{"compound": "O-site-doped In2O3 (Ia-3) with [F]/([F] + [O]) = 2.08% (9.5×10²⁰ cm⁻³)", "system": "periodically repeated neutral dopants, lattice constants fixed at the undoped r2SCAN values, no SOC", "method": "HSE06 on r2SCAN geometries", "remark": "not checked against measurements", "Fermi level position above the CBM [eV]": 1.218}
{"compound": "Si(100)-(2×1), with one H on each dimer atom", "system": "(cyclopentadienyl)tris(dimethylamido)hafnium adsorbed, 1.18 nm² cell", "method": "r2SCAN+rVV10", "remark": "not checked against measurements", "energy change on adsorption of the intact molecule (negative if bound) [eV]": -0.66}
{"compound": "a-TiO2 (4.1 OH/nm²)", "system": "reaction Hf(OiPr)4 → Hf(OiPr)3* + OiPr* (Hf(OiPr)4 = tetraisopropoxohafnium), lateral cell area: 1.46 nm²", "method": "r2SCAN+rVV10", "remark": "not checked against measurements; one patch of a glass that a learned potential made", "reaction energy before product desorption, relative to the separated reactants [eV]": -2.34}
{"compound": "H + Mo system (two neutral atoms in free space)", "system": "lowest state found, E(AB) − E(A) − E(B)", "method": "scalar-relativistic MP2", "remark": "not checked against measurements", "interaction potential at an internuclear distance of 1.3 Å [eV]": -0.471, "interaction potential at an internuclear distance of 1.4 Å [eV]": -1.380}
{"compound": "a-SiO2 with 4.1 OH/nm²", "system": "etch step (*O)3Si(OH) + H2O(g) → (*O)2Si(OH)2 + *OH (H2O breaking the Si-O back bond), four-coordinate silicon site, initial bond distances to oxygen 1.60, 1.63, 1.64 and 1.64 Å, 1.45 nm² cell", "method": "RPBE//r2SCAN+rVV10", "remark": "r2SCAN+rVV10 missed its lab check on barriers; a higher saddle may lie on the way; one patch of a glass that a learned potential made; one site of one small amorphous model; the surface is metastable, as it has a lower form", "activation energy from the adsorbed state [eV]": 1.65, "transition-state energy vs. reactants at infinite separation [eV]": 1.41, "backward reaction barrier [eV]": 2.01}
{"compound": "SOCl2(ads) on freestanding ML-MoS2", "system": "coverage 0.72 × 10¹⁴ cm⁻², molecular state", "method": "r2SCAN+rVV10", "deformation energy of the surface [eV]": 0.00, "adsorbate deformation energy [eV]": 0.00, "interaction energy between the distorted adsorbate and distorted surface [eV]": -0.36, "nonlocal correlation contribution to the adsorption energy (dispersion) [eV]": -0.26, "ZPE change on adsorption [eV]": 0.01, "highest normal-mode wavenumber of the adsorbate in the harmonic approximation [cm⁻¹]": 1263}
{"compound": "monoclinic ZrO2", "space_group": "P2_1/c, no. 14", "system": "H-Hf pair (H_i–Hf_Zr), C1-symmetric defect with net charge -1", "method": "HSE06 at r2SCAN's lattice", "average distance between the defect H atom and 2 neighboring Zr atoms [Å]": 2.016}
{"compound": "CF3COF⁻(g) → CF2CFO⁻(g) + F(g)", "system": "parent molecule: trifluoroacetyl fluoride", "method": "ωB97M-V//ωB97X-D3(BJ)", "remark": "not checked against measurements", "dissociation energy at 0 K [eV]": 3.40}
{"compound": "TiC", "space_group": "Fm-3m, no. 225", "method": "r2SCAN", "Bader charge of Ti (on the site beside 6 C) [e]": 1.77, "Bader charge of C (on the site beside 6 Ti) [e]": -1.77}
{"compound": "a-InGaZnO4", "system": "O atom (bonded to 2 In and 1 Zn; 2.61 Å from the defect) at an O vacancy holding one H (charge -1; as H on metal; the missing O was bonded to 1 In, 1 Ga and 2 Zn; nearest metals Ga at 2.0 Å, In at 2.1 Å, Zn at 2.3 Å, Zn at 2.4 Å and In at 3.6 Å)", "method": "HSE06 on r2SCAN geometries", "remark": "such values missed their lab check; a learned potential made the glass; it may ionize in a larger cell; metals trap two of the electrons, and in HSE06 such forms are almost never as stable as charge +1", "¹⁷O quadrupole coupling constant (C_Q) [MHz]": 4.92}
{"compound": "the gas-phase reaction Si(OCH3)3(CH2CH2CH3) + SiH(OSiH3)3 → SiH(OCH3)2(CH2CH2CH3) + Si(OCH3)(OSiH3)3", "system": "second reactant: a molecular model of a hydride; surface modeled: silica", "method": "ωB97M-V//ωB97X-D3(BJ)", "κ_Eck at 100 °C for the highest-lying TS": 1, "κ_Eck at 200 °C for the highest-lying TS": 1, "κ_Eck at 300 °C for the highest-lying TS": 1, "κ_Eck at 400 °C for the highest-lying TS": 1}
{"compound": "Al(CH3CH(CH2)CH3)2F* on NiAl(110) with mixed Al/Ni termination", "method": "optB88-vdW//rev-vdW-DF2", "remark": "the same calculation in rev-vdW-DF2 missed its lab check on binding energies", "G_ads (harmonic), 10 Pa, 200 °C [eV]": -0.44, "G_ads (harmonic), 10 Pa, 300 °C [eV]": -0.15, "G_ads (harmonic), 10 Pa, 400 °C [eV]": 0.15}
{"compound": "a free-standing (111) film of 2 cation layers cut from polar orthorhombic (Pca21) HfO2", "system": "polar axis c, 1×2 cell, with 1 × (O²⁻ added on the positive face and O²⁻ taken off on the negative face) per 90 Å² cell, faces named by its polarization as cut", "method": "HSE06 on r2SCAN+rVV10 geometries", "remark": "not checked against measurements", "parent bulk phase energy with the monoclinic (P21/c) bulk set to zero [meV per cation]": 72.4}
{"compound": "NF3/RuAl(110) adsorption system with a bare substrate", "system": "coverage 1.00 × 10¹⁴ cm⁻², molecular state", "method": "r2SCAN+rVV10", "remark": "at best metastable, as a reacted form is lower in r2SCAN+rVV10", "shortest interfacial N-Ru bond, adsorbate N to substrate Ru [Å]": 2.01, "largest Δr(F–N) upon adsorption [Å]": 0.070}
{"compound": "dissociative electron attachment to gas-phase V(OH)2 producing V(OH)⁻ and OH", "method": "r2SCAN-D4//ωB97X-D3(BJ)", "remark": "not checked against measurements", "thermochemical threshold at 0 K [eV]": 4.54}
{"compound": "Cu adatom on suspended graphene with a double vacancy in which 4 of the edge carbons are substituted by O", "method": "rev-vdW-DF2 on r2SCAN+rVV10 geometries", "remark": "not checked against measurements", "energy barrier for passing through the monolayer from the landing site [eV]": 0.64}
{"compound": "first transition state in the aqueous cleavage of the Si-N bond of Si(OH)2-NH in the ring Si(OH)2NH(SiH2NH)3 (a cluster model of silicon nitride) by OH⁻", "system": "3 further explicit waters, etchant at 1 mol/L, associative path; at this point: Si-O forms and H transfer", "method": "ωB97M-V/SMD//B3LYP-D4", "Wiberg bond index of the Si–N bond to the leaving group": 0.74, "intrinsic atomic orbital (IAO) charge on the Si center [e]": 1.80, "IAO charge on the leaving N [e]": -1.19, "Wiberg bond index (WBI) for the incipient Si–O bond": 0.18}
{"compound": "Si-site C at the Σ11 symmetric tilt grain boundary with (113) boundary plane and [1-10] tilt axis in fluorite NiSi2", "system": "solute coverage of one atom per 0.72 nm²", "method": "r2SCAN", "remark": "not checked against measurements; the solute relaxes over 1 Å off that site", "energy of the solute at its most stable segregation site minus that on a substitutional site in bulk NiSi2 [eV]": -1.91}
{"compound": "polar Pca2₁ Hf0.5Zr0.5O2 containing Lu on 12.5% of cation sites together with compensating O-site vacancies on 3.12% of O sites", "system": "unstressed, one Hf14Zr14Lu4O62 special quasi-random structure, single-domain, long axis labelled 1, positive 3 along the polarization relative to the fluorite parent phase", "method": "r2SCAN+rVV10", "remark": "functionals disagree widely", "piezoelectric tensor component e33 at fixed internal coordinates [C/m²]": 0.51, "piezoelectric tensor component e33, internal-displacement contribution [C/m²]": -1.15}
{"compound": "SiBr(CH3)3 adsorbate on Mo(110)", "method": "detailed balance with unit sticking on rev-vdW-DF2", "remark": "this method missed its lab check on binding energies", "log10 of the desorption rate constant in s⁻¹ at 200 °C": 7.8, "log10 of the desorption rate constant in s⁻¹ at 300 °C": 9.2, "log10 of the desorption rate constant in s⁻¹ at 400 °C": 10.1}
{"compound": "the gas-phase dissociative ionization e⁻ + PtI4 → PtI3 + I⁺ + 2 e⁻", "method": "B2GP-PLYP-D3(BJ)//ωB97X-D3(BJ)", "remark": "not checked against measurements; includes a large, rough spin-orbit shift", "thermochemical threshold at 0 K [eV]": 11.56}
{"compound": "wurtzite-structure GaN containing 6.25 at.% zinc and 2.08 at.% molybdenum relative to total cations", "system": "unstressed, one Ga44Zn3MoN48 SQS, +P to −P along the lowest unconstrained path located, 48 f.u. switched", "method": "r2SCAN+rVV10", "remark": "not checked against measurements", "ferroelectric switching energy barrier [meV per formula unit]": 110.1}
{"compound": "Si monovacancy on the Pd termination of Fe2P-type Pd2Si(10-11)", "system": "ideal surface with the energetically preferred termination", "method": "r2SCAN", "remark": "not checked against measurements; the vibrations may not be converged with the k-points; a lower path may exist; a lower form of the defect may exist; the crystal distorts easily, so it may depend on the cell; may be far off, as the crystal is nearly unstable", "Vineyard hopping prefactor ν across [010] [THz]": 34}
{"compound": "N on O's site in amorphous Ga-Zn oxide (Ga:Zn = 1:5)", "system": "at an O site originally bonded to Ga at 1.80 Å, Ga at 1.82 Å, Zn at 1.96 Å", "method": "r2SCAN", "remark": "a learned potential made the glass; not checked against measurements, and a related check on crystals missed; one site in one model", "O-vacancy filling reaction energy vs. ½N2 (q_empty = 0, q_filled = -1, EF at CBM, favorable below zero) [eV]": 0.46, "O-vacancy filling reaction energy vs. ½N2 (q_empty = +2, q_filled = -1, EF at CBM, favorable below zero) [eV]": -0.53}
{"compound": "polar orthorhombic Hf0.5Zr0.5O2 (space group Pca2_1) with 3.12% of the cations replaced by La and 3.12% by Ta", "system": "fully relaxed, single Hf15Zr15LaTaO64 SQS", "method": "HSE06", "remark": "not checked against measurements", "calculated band gap (counting any defect levels) [eV]": 5.4}
{"compound": "a-GaZnO (Ga:Zn = 1:2)", "system": "O atom (bonded to 3 Ga; 3.79 Å from the defect) at interstitial H (charge +1; as a hydroxyl; nearest metals Zn at 2.5 Å, Zn at 2.5 Å, Zn at 2.7 Å, Zn at 2.9 Å and Zn at 3.2 Å)", "method": "LAK on r2SCAN geometries", "remark": "such values missed their lab check; a learned potential made the glass; includes a lasting rearrangement of the glass", "¹⁷O quadrupole coupling constant (C_Q) [MHz]": 4.33}
{"compound": "dissociative electron attachment to gas-phase RuH(CO)4 producing RuH(CO)3⁻ and CO", "method": "ωB97M-V//ωB97X-D3(BJ)", "remark": "not checked against measurements", "thermochemical threshold at 0 K [eV]": -0.69}
{"compound": "HfSi2", "space_group": "Cmcm", "system": "0.2 at.% excess Si", "method": "r2SCAN + transition-state theory with r2SCAN vibrations", "remark": "this method missed its lab check on diffusion in compounds; a lower path may exist", "activation energy for net-transport (non-tracer) diffusion of whole formula units along the c axis at 300 °C [eV]": 3.56, "common logarithm of the c-axis net-transport diffusivity (not the tracer value) of whole formula units in cm²/s at 100 °C": -49.4, "common logarithm of the c-axis net-transport diffusivity (not the tracer value) of whole formula units in cm²/s at 300 °C": -32.6, "common logarithm of the c-axis net-transport diffusivity (not the tracer value) of whole formula units in cm²/s at 400 °C": -28.0, "D0 for net transport of whole formula units (not tracer), ∥ c [cm²/s]": 0.05, "ΔV* of the net-transport diffusivity of whole formula units (not tracer), along c [atomic volumes]": 1.12}
{"compound": "the reaction CH3C(C)CH3* → CH3C(C)CH2* + H* on Si-terminated TaSi2(10-12)", "method": "RPBE//rev-vdW-DF2", "forward barrier Ea,fwd, referenced to the adsorbed reactant [eV]": 0.84}
{"compound": "N-incorporated SiO2 on Si(001)", "system": "N atom (bonded to 3 Si at 1.75 to 1.78 Å; 3.4 Å from the defect's centre; 2.1 Å into the amorphous SiO2 from the interface) at a Si dangling bond (backed by three Si, a centre of the Pb family) (charge 0; spin moment 1 μB; 1.0 Å into the Si from the interface) in a stack", "method": "PBEsol ΔSCF on HSE06 geometries", "remark": "atoms' shifts narrowly missed their lab check; one small model of the interface", "initial-state component of the N 1s CLS vs. the same atom in the defect-free cell [eV]": 0.01, "final-state contribution to the N 1s core-level shift relative to the same atom without the defect [eV]": -0.02}
{"compound": "borosilicate glass (BSG) with 4 B atoms per 15 Si atoms (Si30B8O72 cell)", "system": "reaction B-O + NH3 → B-NH2 + H-O of one molecule with one B-O bond, attack on B in one BO3 unit, breaking a representative 1.36 Å bond to the O that bridges 1 B and 1 Si at 145°", "method": "r2SCAN on r2SCAN+rVV10 geometries", "remark": "the same calculation in r2SCAN+rVV10 missed its lab check on reaction energies; the glass is a bond-switching model", "overall reaction energy from the free gas molecule and guest-free glass to the product (negative if downhill) [eV]": 0.49}
{"compound": "gaseous Ge(OMe)3", "system": "name: trimethoxogermanium", "method": "binary-encounter-Bethe (BEB) theory on Hartree-Fock orbitals with an ωB97M-V threshold", "remark": "not checked against measurements", "total electron-impact ionization cross section at the peak [Å²]": 15.4, "electron energy at the peak of the ionisation cross section [eV]": 84}